Pnma AlO2H(100)/C2/m Ga2O3(100) interface; r2SCAN+rVV10; work of interfacial separation: 0.595 J m⁻²; shortest interatomic distance across the interface: 2.04 angstrom; interface dipole (ID): -1.28 eV
I4/mcm Co2B(101)/Fm-3m Au(111) interface; r2SCAN+rVV10; work of interfacial separation: 2.94 J m⁻²; shortest interatomic distance across the interface: 2.21 angstrom; Φ(Co2B) − Φ(Au): -0.745 eV